Computed values

1. wurtzite-phase Al₀.₆₇Sc₀.₃₃N (0001) layer between two grounded Ru (0001) contacts, 8 cation planes thick, ordered alloy with zigzag chains of the rarer cation, hcp Ru strained to fit the film, abrupt single-domain model, with 1 N added for each outermost cation at its top interface, polarized toward the top interface: PBEsol on r2SCAN+rVV10 geometries (remark: not checked against measurements; includes any change in the interface's reconstruction) uncorrected N incorporation energy at the stoichiometric interface, referenced to N₂ at 0 K -1.01 eV per N added